{"compound": "TaWMoS6", "system": "sheet, +1.2% biaxial strain in its plane", "method": "PBEsol", "density of states N(E) averaged over approximately EF ± 0.2 eV [states/eV per atom]": 0.293, "energy relative to the unstrained structure [meV atom⁻¹]": 4.515, "mean in-plane stress (σxx + σyy)/2 (negative in compression) [N/m]": 1.953}
{"compound": "HfZrTi2O8", "space_group": "#6", "method": "MACE-MPA-0 (machine-learned potential)", "volume per atom [Å^3/atom]": 11}